First-principles data

harmonic transition-state theory on r2SCAN+rVV10//rev-vdW-DF2 run on the reaction RhCl(CO)2* → RhCl(CO)* + CO* on Si-terminated MnP-type RhSi(011) (axes b < a < c) precovered with 7.6 I per nm², 1.58 nm² cell (remark: the same calculation in rev-vdW-DF2 missed its lab check on clean surfaces' barriers; the layer rearranges into a higher form than its reference, and a lower one may exist; may be too fast, as any rise to the separated fragments isn't counted) finished: log10 k_fwd (s⁻¹) at 200 °C = -4.3, log10 k_fwd (s⁻¹) at 300 °C = -1.7, log10 k_fwd (s⁻¹) at 400 °C = 0.2, log10 of the reactive uptake coefficient at 300 °C, excluding site blocking by the layer = -7.1
HSE run on HfZrO4 (hafnium zirconium oxide) [No. 7], Cr substituting for Hf, polar orthorhombic phase, Hf and Zr in alternate (001) planes, charge -1, spin 3/2, about C1 symmetry, nucleus: Hf with 7 O at 2.04 to 2.26 Å, 3.43 Å from the atom with the most spin (remark: hardly checked against measurements for such a metal; the isotropic part lacks core polarization) finished: A_iso(¹⁷⁷Hf) = 1.87 MHz, ¹⁷⁷Hf anisotropic hyperfine parameter b (A∥ = a + 2b) = 0.17 MHz
LAK on r2SCAN geometries run on amorphous Ga-Zn-O with Ga:Zn = 2:1, O atom (bonded to 3 Ga; 3.81 Å from the defect) at interstitial H (charge -1; as a hydroxyl; nearest metals Ga at 2.4 Å, Zn at 2.5 Å, Zn at 3.1 Å, Ga at 3.1 Å and Zn at 3.2 Å) (remark: such values missed their lab check; a learned potential made the glass; it may ionize in a larger cell; metals trap two of the electrons) finished: C_Q (e²qQ/h) of ¹⁷O = 4.40 MHz
r2SCAN molecular dynamics run on initially bare Cu(111) after adding 9.1 Cl per nm², one impact of a neutral 15 eV Ar atom, incident along the normal, aimed at a point 0.1 Å from the highest Cu atom, on a line that passes 1.83 Å from Cl 1.6 Å above the top and 1.97 Å from Cl 1.6 Å above the top, slab at 0 K, depths below the host's highest atom, negative above it (remark: one trajectory, not a mean) finished: change in potential energy ΔU at t = 1.3 fs = -0.02 eV, change in potential energy ΔU at t = 8.9 fs = 0.11 eV, change in potential energy ΔU at t = 16.7 fs = 1.11 eV, change in potential energy ΔU at t = 25 fs = 4.51 eV, change in potential energy ΔU at t = 31 fs = 7.18 eV, change in potential energy ΔU at t = 38.9 fs = 7.80 eV
HISS + one-dimensional multiphonon theory with HSE06 coupling run on baddeleyite-type HfO2, W substituting for Hf next to a Hf-site vacancy, net spin 1 μB at charge +1 and 0 μB at charge 0, in a metastable form at charge 0 (remark: one charge is never the lowest (negative U); the host also self-traps holes; from an extrapolated curve; near or past the s-wave limit, so it only shows fast capture; depends on where the coupling is taken; such values missed their lab check badly, and real capture can be far faster) finished: σ_p (direct multiphonon, 300 K, q = 0) = 6.4e-15 cm²
ωB97M-V//ωB97X-D3(BJ) run on pre-reactive complex for the oxidative addition reaction IrH(PF3)3 + CH3OH → IrH2(CH3O)(PF3)3 in the gas phase, singlet (remark: not checked against measurements; strong spin-orbit coupling is left out) finished: ΔH(298 K) relative to separated reactants = -41.3 kJ/mol
DFT-LDA run on Ruddlesden-Popper Sr4Ti3O10 with 1 K_Sr + 1 Ta_Ti in a supercell of 2 formula units, lowest arrangement found, stress-free, space group C2, the ideal Ruddlesden-Popper cell's axes a ≤ b (remark: the same calculation in r2SCAN+rVV10 missed its lab check) finished: frequency of the soft mode polarized along a = 130 cm⁻¹, soft-mode frequency ω_s in the b direction = 131 cm⁻¹, soft-mode frequency along the c axis = 244 cm⁻¹, soft-mode dielectric strength normalised to the sum over all polar phonons (E ∥ a) = 0.32, relative contribution of the soft mode to the lattice dielectric constant along b = 0.32, relative weight of the soft mode in the phonon part of the permittivity (E ∥ c) = 0.13
r2SCAN ΔSCF on r2SCAN+rVV10 geometries run on adsorbate-free Co(0001), Cl atom (bonded to Mo) of intact adsorbed MoOCl4, coverage 1.19 per nm² (remark: not checked against measurements; at best metastable, as a reacted form is lower) finished: Cl 2p3/2 BE shift, initial-state part (adsorbate-free surface WF added, reference: Cl bonded to Mo in gas-phase MoOCl4) = -1.06 eV
HSE06 on r2SCAN geometries run on amorphous 1:4:1 indium-gallium-zinc oxide, Zn atom (with a share of the trapped electrons; neighbours O at 2.02, 2.04 and 2.04 Å; nearest metal In at 2.57 Å; 2.3 Å from the defect) at interstitial H (charge -1; as a hydroxyl; nearest metals Zn at 2.3 Å, Ga at 2.3 Å, In at 2.5 Å, Ga at 2.8 Å and Ga at 3.0 Å) (remark: such values missed their lab check; a learned potential made the glass; metals trap two of the electrons, and in HSE06 such forms are almost never as stable as charge +1) finished: ⁶⁷Zn quadrupole coupling C_Q (eQV_zz/h) = -11.3 MHz, quadrupolar asymmetry = 0.39
LAK on r2SCAN geometries run on amorphous 1:1:4 indium-gallium-zinc oxide, O atom (neighbours Ga at 1.87 Å (which has 3 O), Zn at 1.95 Å (4 O), Zn at 1.95 Å (4 O); 3.22 Å from the defect) at an O vacancy with one H 2.5 Å away (charge 0; as H on metal; the missing O was bonded to 1 In, 1 Ga and 2 Zn; the metals nearest to the vacant site are Ga at 1.8 Å, Zn at 2.1 Å, In at 2.4 Å, Zn at 2.5 Å and Ga at 3.3 Å) (remark: a learned potential made the glass; this form is never the stable one in HSE06) finished: spin-up minus spin-down s-electron count in the atomic PAW sphere = 0.006 electrons, p component of the local spin magnetization in the PAW sphere = 0.069 electrons
r²SCAN run on stack of HfO2 (monoclinic, (010) orientation) between TiN(001) electrodes with its oxygen content raised by 3.7 atoms/nm², Ti atom (bonded to 6 N at 1.84 to 2.40 Å; bonded to the added N; 0.3 Å outside the electrode's outer plane) at N on O's site (2.1 Å into the monoclinic HfO2(010) from the electrode's outer plane) in a stack (remark: one small model of the interface) finished: ground-state QTAIM charge of Ti = 2.01 e
r2SCAN+rVV10 run on clean AlN(000-1)-(2×2) with Al adatoms, reaction N2H4(g) → NH2* + NH2* (dissociative adsorption; NH2 goes to the Al adatom and NH2 to the N rest atom) at an adatom and the nearest rest atom (bare Al and bare N), 1.00 nm² cell (remark: not checked against measurements) finished: E_ads of the unreacted molecule (negative = bound) = -2.24 eV, ΔE_rxn from the separated reactants to the product = -3.25 eV
LAK on r2SCAN geometries run on amorphous Ga-Zn-O with Ga:Zn = 1:1, O atom (bonded to 2 Ga and 2 Zn; 3.12 Å from the defect) at an O vacancy holding two H (charge 0; as two H on metals; the missing O was bonded to 1 Ga and 2 Zn; nearest metals Ga at 1.8 Å, Zn at 2.0 Å, Zn at 2.1 Å, Zn at 2.8 Å and Zn at 3.7 Å) (remark: such values missed their lab check; a learned potential made the glass) finished: C_Q (e²qQ/h) of ¹⁷O = -2.36 MHz
GGA-PBEsol run on rutile TiO2 with 2 Al for Ti and 1 Mo for Ti in 16 formula units, lowest arrangement found, stress-free, space group Cm, the ideal rutile cell's axes a ≤ b, single domain at 0 K and fixed strain (remark: the same calculation in r2SCAN+rVV10 missed its lab check; functionals disagree on whether it's polar; the cell is polar, so this may be a frozen ferroelectric's response; undoped rutile TiO2 comes out much too soft) finished: c-axis relative permittivity between −1 and +1 MV/cm = 233, induced polarization P_ind at E = 1 MV/cm (along c, stiffer polarity) = 16.77 μC/cm2, electrostatic energy density stored under a c-axis field of 1 MV/cm in the stiffer sense = 7.25 J/cm³, electric polarisation induced by a 1 MV/cm field in the more polarisable sense of the c axis = 24.25 μC/cm2, c-axis energy storage density (ESD) at 1 MV/cm for the softer polarity = 10.78 J/cm³
r2SCAN with HSE06 band edges run on Si2CN4 [No. 41], Ta interstitial defect (remark: a lower state may be missing; a further charge may be stable; the carriers may be the host's own; a charge may not be stable) finished: lowest stable net charge = -3 e
r2SCAN on HSE06 geometries run on monoclinic Ga2O3, C substituting for O next to Zn substituting for Ga, charge 0, spin 1/2, on the Ga site with 4 O at a mean 1.84 Å and the O site with 3 Ga at a mean 1.87 Å, about C1 symmetry, nucleus: C with 1 O at 1.46 Å, 2 Ga at 1.99 to 2.00 Å and 1 Zn at 2.15 Å, part of the defect and with the most spin (remark: in a test radical the isotropic part was over 25% off the all-electron value) finished: isotropic ¹³C hyperfine coupling constant = 145 MHz, dipolar part of the ¹³C hyperfine interaction, (A∥ − A_iso)/2 = 66.7 MHz